Computed values

PaH2 [Fm-3m] / PBEsol / formation energy -0.23 eV per atom
Al5NaGe [Cmcm] / r2SCAN+rVV10 / formation energy 0.01 eV per atom
Rb2GeTeSe2 [C2/m] / r2SCAN+rVV10 / formation energy -0.94 eV per atom
ordered Rb0.5Na1.5Hg [P6/mmm] / r²SCAN / formation energy -0.14 eV per atom
Cs2HgPdBr6 [I4/mmm] / r2SCAN+rVV10 / formation energy -1.16 eV per atom
Hg2Rh [P4/mmm] / r2SCAN+rVV10 / formation energy -0.05 eV per atom; vs expt.: formation enthalpy -13.6 kcal/mol, or -0.197 eV/atom (vapour pressure)
NaYSe2 [R-3m] / r2SCAN+rVV10 / formation energy -2.00 eV per atom
GaAg2TlTe4 [I-4] / r2SCAN+rVV10 / formation energy -0.21 eV per atom
RhMg2H2 [I4/mmm] / r²SCAN / formation energy -0.37 eV per atom
KBi2 [Fd-3m] / r²SCAN / formation energy -0.35 eV per atom
CsSi4(SeH)3Se7 [R3] / r2SCAN+rVV10 / formation energy -0.49 eV per atom
InBiTeSe2 [R3m] / r2SCAN+rVV10 / formation energy -0.44 eV per atom